Calculated properties

Q: What does DFT (PBEsol) give for a Ce-on-Zn substitution in indium gallium zinc oxide (ZnInGaO₄) (R3m) (ordered structure, +2 charge state) (remark: its small supercell probably lowers the symmetry)?
A: The distance from Ce to O (the 5th nearest O) is 2.43 Å and the stretching force constant between Ce and O (the 5th nearest O) is 2.7 eV/Å².